Calculated properties

Mg3Ir2Ag(110) surface (P4/mmm), film 11.2 angstroms in thickness; r2SCAN+rVV10; surface energy per unit area: 1.8 J/m^2